Calculated properties

Task: estimate the B3LYP-D4/C-PCM with no outer waters result for the monocation [Cu(C2H3O2)(H2O)5]⁺ in water solution (octahedral, doublet, ligand bound by 1 carboxyl O; ligand, in any protonation state: acetate).
Answer: r(Cu–O_carboxyl) 1.958 Å, shortest Cu–O(water) distance 2.025 Å and Cu–H2O bond length (max) 2.365 Å

Q: What does B3LYP-D4/C-PCM with no outer waters give for aqueous [Cu(C6H5O7)(H2O)3]⁻ (octahedral, doublet, ligand bound by 1 alcohol OH and 2 carboxyl O, protonated at coordinated alcohol O; ligand, in any protonation state: citrate)?
A: The r(Cu–O_carboxyl) is 1.970 Å, the bond length from Cu to the ligand's alcohol OH is 2.290 Å, the shortest Cu–O(water) distance is 2.055 Å and the Cu–H2O bond length (max) is 2.377 Å.

Q: What does B3LYP-D4/C-PCM with no outer waters give for the uncharged aqueous species [Cu(C4H2O4)(H2O)3] (square pyramidal, doublet, ligand bound by 2 carboxyl O; ligand, in any protonation state: maleate)?
A: The r(Cu–O_carboxyl) is 1.936 Å, the shortest Cu–O(water) distance is 2.043 Å and the Cu–H2O bond length (max) is 2.287 Å.